r2SCAN gives BaLaPd2O4 [P4/mmm, no. 123] an atomic volume of 15 A^3/atom.